binary-encounter-Bethe (BEB) theory on G0W0 levels//ωB97X-D3(BJ) run on gaseous HfCl2(OtBu), name: (tert-butoxo)dichlorohafnium (remark: not checked against measurements) finished: total electron-impact ionization cross section at 8 eV = 0.129 Å², total electron-impact ionization cross section at 10 eV = 0.466 Å², total electron-impact ionization cross section at 12 eV = 0.930 Å², total electron-impact ionization cross section at 15 eV = 3.75 Å², total electron-impact ionization cross section at 20 eV = 9.42 Å², total electron-impact ionization cross section at 30 eV = 17.1 Å²
binary-encounter-Bethe (BEB) theory on Hartree-Fock orbitals with an ωB97M-V threshold run on gaseous Y(NH2)(NMe2)2, name: amidobis(dimethylamido)yttrium (remark: not checked against measurements) finished: total electron-impact ionization cross section at 8 eV = 0.102 Å², total electron-impact ionization cross section at 10 eV = 0.795 Å², total electron-impact ionization cross section at 12 eV = 1.90 Å², total electron-impact ionization cross section at 15 eV = 4.08 Å², total electron-impact ionization cross section at 20 eV = 8.88 Å², total electron-impact ionization cross section at 30 eV = 15.8 Å²